| Crystal | Case | Theory | Dipole moment μ [D] | Average Y–O bond length [Å] | Average Y–N bond length [Å] |
|---|---|---|---|---|---|
| gaseous Y(C11H20NO2)3 (C11H20NO2 has SMILES COCCN=C(C)C=C([O-])C(C)(C)C) | from the crystal with space group P-1, 2 formula units per primitive cell, hypothetical packing copied from the Er analogue | rev-vdW-DF2 | 2.95 | 2.298 | 2.478 |